With HSE06, we obtain for a pair made of a F-on-C substitution and Si on the C site in 4H-silicon carbide [P63mc] (4H polytype, charge 0, spin 1/2, on the quasi-cubic site of C and the quasi-cubic site of C, about C1 symmetry, nucleus: Si with 2 C at 1.88 to 1.91 Å and 2 Si at 2.21 to 2.45 Å, 3.21 Å from the atom with the most spin) (remark: the isotropic part lacks core polarization) an isotropic ²⁹Si hyperfine coupling a of -64.4 MHz and an axial ²⁹Si hyperfine coupling b (A∥ = a + 2b) of -3.73 MHz.
Calculations on a parallel CdCl2-on-HfSe2 bilayer undergoing a sliding-induced stacking transition from AbC AbC to AbC BcA (stacking sequence read from the bottom up, capital letters denote anions, lattice-matched by strain) with r²SCAN+rVV10 (remark: not checked against measurements) yield a sliding barrier (out of AbC AbC stacking) of 16.16 meV per unit cell, a sliding barrier per area (out of AbC AbC stacking) of 1.314 meV/Å², a sliding barrier (out of AbC BcA stacking) of 9.65 meV per unit cell and a peak interlayer shear stress (out of AbC AbC stacking) of 288 MPa.